Computed values

| Formula | Space group | Case | Theory | Remark | Result |
|---|---|---|---|---|---|
| AlVO4 (aluminum vanadium oxide) | C222_1 | - | r2SCAN | has imaginary modes; without LO-TO splitting | highest phonon wavenumber at q = 0 (without LO–TO splitting) 1081 cm^-1 |
| ordered Ge0.25Si0.75 | P-4m2 | CB electrons | PBEsol on HSE06 bands | - | m*_DOS (all valleys, 300 K) 0.36 m₀; effective DOS at 300 K 0.55 ×10¹⁹ per cm³; calculated Seebeck coefficient S at 300 K and 1 × 10¹⁸ cm⁻³ -290 μV K⁻¹; modeled maximum power factor at 300 K 35 μW/(cm K²); optical dielectric constant 12.2; ε_s 12.2 |
| LiCaAlN2 (lithium calcium aluminum nitride) | P2_1/c | T/K = 300 | r2SCAN | - | frequency at 50% cumulative lattice thermal conductivity for 100 nm grains 122 cm^-1; frequency at 90% cumulative lattice thermal conductivity for 100 nm grains 272 cm^-1 |
| GeAsP | C2 | - | r2SCAN+rVV10 and r2SCAN | - | maximum thickness-shear electromechanical coupling coefficient k² 0.1 %; maximum e_31,f of a clamped film 0.07 C/m²; maximum thin-film energy harvesting figure of merit 0.06 GPa |
| K2Sb4S7 | C2/c | - | r2SCAN+rVV10 | - | E_form -0.67 eV atom⁻¹ |
| ZnGaPS | R3m | - | r2SCAN | without LO-TO splitting | highest phonon wavenumber at q = 0 (without LO–TO splitting) 375 cm^-1 |
| ordered BaTe0.75Se0.25 | Pmmm | T/K = 300 | r2SCAN+rVV10 | - | size of cubic forces relative to harmonic forces in per cent for classical thermal motion 20; four-phonon scattering as a percentage of all scattering of heat-carrying phonons 17; tunnelling contribution as a percentage of thermal conductivity 4 |
| beta-MgSO4 | - | - | r2SCAN | - | rms displacement of O along the a axis at 298 K 0.092 Å; rms displacement of O along the b axis at 298 K 0.094 Å; O c-axis RMS displacement at 298 K 0.093 Å |
| SrZnB2O5 | C2 | T/K = 600 | r2SCAN | - | upper cut-off frequency enclosing 50% of the integrated spectral thermal conductivity κ(ω) 51 cm^-1; upper cut-off frequency enclosing 90% of the integrated spectral thermal conductivity κ(ω) 171 cm^-1 |
| SrMn4O8 (strontium manganese oxide) | C2/m | T/K = 600 | r2SCAN+U | - | frequency at 50% cumulative lattice thermal conductivity for 100 nm grains 149 cm^-1; frequency at 90% cumulative lattice thermal conductivity for 100 nm grains 370 cm^-1 |
| K2NiF4-type Ca2GeO4 | I4/mmm | CB electrons | HSE06 with spin–orbit coupling | - | thermopower at 900 K for a doping level of 1e+18 cm⁻³ -531 μV K⁻¹; thermopower at 900 K for a doping level of 1e+19 cm⁻³ -335 μV K⁻¹; thermopower at 900 K for a doping level of 1e+20 cm⁻³ -156 μV K⁻¹ |
| SrMgSi | Pnma | - | HSE06 with spin–orbit coupling | - | intrinsic conductivity per unit relaxation time (σ/τ) at T = 300 K 0.0019 ×10¹⁸ per Ω m s; intrinsic conductivity per unit relaxation time (σ/τ) at T = 600 K 0.17 ×10¹⁸ per Ω m s; intrinsic conductivity per unit relaxation time (σ/τ) at T = 900 K 1.0 ×10¹⁸ per Ω m s |
| ordered BaTe0.25Se0.75 | Pmmm | p-type conduction | HSE06 with spin–orbit coupling | - | thermopower at 300 K for a doping level of 1e+18 cm⁻³ 473 μV K⁻¹; thermopower at 300 K for a doping level of 1e+19 cm⁻³ 286 μV K⁻¹; thermopower at 300 K for a doping level of 1e+20 cm⁻³ 143 μV K⁻¹; thermopower at 300 K for a doping level of 1e+21 cm⁻³ 52 μV K⁻¹ |
| MnGaIrO6 (manganese gallium iridium oxide) | C2/c | T/K = 600 | r2SCAN+U | - | κ_L 4.7 W/(m·K); isotopically pure κ_ph 4.7 W/(m·K); phonon thermal conductivity κ_ph in grains of size 100 nm 3.5 W/(m·K); lattice thermal diffusivity 1.3 mm²/s; constant-volume heat capacity 3.70 MJ/(m³ K); heat-capacity-weighted relative anharmonic linewidth (% of phonon frequency) 3.3 |
| Ba2LaNbO6 (barium lanthanum niobium oxide) | I4/m | - | r2SCAN | has imaginary modes | lowest phonon frequency ω_min (imaginary shown as negative) -44 cm^-1; maximum phonon frequency 768 cm^-1 |
| Cs3CdCl5 (cesium cadmium chloride) | I4/mcm | - | r2SCAN and r2SCAN+rVV10 | - | static dielectric constant ε_0 7.0 |